Calculated properties

| formula | symmetry | system | theory | result |
|---|---|---|---|---|
| Ti2CuAu | P4mm, no. 99 | 197Au Mössbauer parameters | r²SCAN | Mössbauer quadrupole splitting of gold -1.81 mm/s; electric field gradient (EFG) Vzz at gold nuclei -17.1 ×10²¹ V/m²; ηQ(Au) 0.00 |
| La4SbAs2 | Cmcm | - | r2SCAN+rVV10 | enthalpy of formation -1.5 eV per atom |
| Hf5Ir2In4 | Pbam, no. 55 | - | r²SCAN | electric field gradient (EFG) Vzz at iridium nuclei 26.2 ×10²¹ V/m²; ηQ(Ir) 0.31; Ir quadrupolar coupling magnitude 517 MHz; max. NQR freq. (Ir) 263 MHz |
| BiAlBr6 | P-1, no. 2 | valence-band holes | HSE06 with spin–orbit coupling | highest power factor normalised by the relaxation time at 900 K 7.0 ×10¹⁰ W/(m K² s) |
| W2Ir2PtB5 | Imm2 | 193Ir Mössbauer spectrum | r²SCAN | Mössbauer quadrupole splitting of iridium 2.23 mm/s; electric field gradient (EFG) Vzz at iridium nuclei 13.6 ×10²¹ V/m²; ηQ(Ir) 0.63 |
| palladium(II) selenide (001) deposited on copper zinc germanium selenide (001) | - | - | r2SCAN+rVV10 | work of separation 0.73 J m-2; interfacial dipole shift 0.64 eV |
| Ru2MnGa | P4/mmm, no. 123 | - | r2SCAN with spin–orbit coupling | magnetocrystalline anisotropy constant 0.47 MJ/m³; MCA energy 0.16 meV per magnetic atom |
| Nb2CoAu | P4/mmm | 197Au Mössbauer spectrum | r²SCAN | Mössbauer quadrupole splitting of gold -2.44 mm/s; electric field gradient (EFG) Vzz at gold nuclei -23.0 ×10²¹ V/m²; ηQ(Au) 0.00 |
| ZrCoRhZn | F-43m, no. 216 | - | r²SCAN | asymptotic Curie temperature -266 K |
| Y2CoZn16 | R3m, no. 160 | - | r²SCAN | mean Bader charge on yttrium atoms 1.63 e; mean Bader charge on cobalt atoms -0.16 e; mean Bader charge on zinc atoms -0.19 e |
| PtCu7Zn4 | P-1, no. 2 | - | r²SCAN | electric field gradient (EFG) Vzz at platinum nuclei 4.12 ×10²¹ V/m²; ηQ(Pt) 0.95 |
| Zr2AuZn | Amm2, no. 38 | - | r²SCAN | electric field gradient (EFG) Vzz at gold nuclei 35.0 ×10²¹ V/m²; ηQ(Au) 0.18; Au quadrupolar coupling magnitude 463 MHz; max. NQR freq. (Au) 233 MHz |